First-principles data

Crystal, System, Functional, Remark, Result
amorphous In-Ga oxide (In:Ga = 2:1), "O atom (bonded to 2 In and 1 Ga; 2.71 Å from the defect) at interstitial H (charge -1; as H on metal; nearest metals In at 1.8 Å, In at 2.0 Å, Ga at 2.4 Å, Ga at 3.3 Å and Ga at 3.6 Å)", r²SCAN, "not checked against measurements; a learned potential made the glass; usually not the lowest form at this charge; without the cell's charged background, about 0.2 eV higher per unit of positive charge; with the core hole its sign may differ", initial-state O 1s core-level shift (CLS) from the mean O binding energy in the defect-free film 0.20 eV; initial-state oxygen 1s core-electron binding energy minus that of the same atom without the defect -0.23 eV
wurtzite-type GaN with strontium substituted on 25% and silicon on 25% of the cation sites, "fully relaxed, single Ga₂₄Sr₁₂Si₁₂N₄₈ SQS", r²SCAN, the same calculation in r2SCAN+rVV10 missed its lab check, high-frequency dielectric constant perpendicular to the c axis 5.51; high-frequency dielectric constant parallel to the c axis 5.55
water-induced Ge–Si bond scission in aqueous GeH₂F-SiH₃ (a molecular model of SiGe), "associative mechanism in pure water, 3 extra explicit H2O, alternative to the lowest-energy path found", LC-ωPBE-D3(BJ)/SMD//B3LYP-D4, "this method missed its lab check; rough, as a constrained structure stands in for a saddle; ωB97M-V's barriers for Ge and SiGe are far above those from measured etch rates", Δ‡G at 25 °C (greatest increase from the reactants or any preceding local minimum) 175.5 kJ mol⁻¹
reaction Rh(hfac)(CO)2* → Rh(CO)2* + hfac* on Rh(111) precovered with 11.4 Al per nm², "1.57 nm² cell, hfac: hexafluoroacetylacetonate", r²SCAN+rVV10//rev-vdW-DF2, the same calculation in rev-vdW-DF2 missed its lab check on clean surfaces' barriers; the layer has a lower arrangement that the search missed; the surface itself rearranges; the search may have missed a lower arrangement of the layer; the slab's lower magnetic state isn't used, E_TS − E(gas-phase reactant) -5.55 eV
MoF₂(ads) on the mixed Mo–Si termination of tetragonal MoSi₂(110), -, r²SCAN+rVV10//rev-vdW-DF2, the same calculation in rev-vdW-DF2 missed its lab check, "E_f [reference phases: Mo(s), HF(g), H₂(g)] -1.60 eV"
"interfacial Al dangling bond backed by three N, with H added, in Si₃N₄ on the polar faces of Al₀.₂₅Ga₀.₇₅N", "Al₀.₂₅Ga₀.₇₅N side of interface 1 with Si₃N₄ (Al₀.₂₅Ga₀.₇₅N(0001), metal polarity), distance 0.7 Å", HSE, one site in one model; a lower structure may be missing; a form with H as a separate proton is probably lower; not checked against measurements, "binding energy of H relative to a free H atom (positive if bound), charge state 0 before and after binding 3.60 eV; binding energy relative to an isolated H atom (positive if bound) with the Fermi level at the valence band maximum of Al₀.₂₅Ga₀.₇₅N 0.40 eV"
non-crystalline In–Ga–Zn oxide with [In]:[Ga]:[Zn] = 1:4:1, "Ga atom (bonded to 4 O; 3.30 Å from the defect) at interstitial H (charge +1; as a hydroxyl; nearest metals Zn at 2.4 Å, Ga at 2.5 Å, Ga at 2.5 Å, In at 2.7 Å and In at 2.8 Å)", HSE06 on r²SCAN geometries, such values missed their lab check; a learned potential made the glass, gallium-71 quadrupolar coupling C_Q -13.0 MHz
perovskite CaTiO3 with 1 Bi for Ca and 1 Na for Ca in 8 formula units, "lowest arrangement found, stress-free, space group Pm, pseudocubic axes a ≤ b ≤ c", PBEsol on r²SCAN+rVV10 geometries, not checked against measurements, a-axis Born effective charge averaged over the Ca atoms 2.45 e; average Z*_bb(Ca) 2.43 e; average Born effective charge of Ca along the c axis 2.55 e; a-axis Born effective charge averaged over the Bi atoms 4.78 e; average Z*_bb(Bi) 5.09 e; average Born effective charge of Bi along the c axis 4.49 e